formula & space group & theory & atomic volume [A^3/atom] \\
\hline
Hg$_{5}$MgS$_{6}$ & No. 21 & BEEF-vdW & 27.0 \\
Ca$_{2}$N$_{3}$Nb & No. 15 & PBEsol & 15.4 \\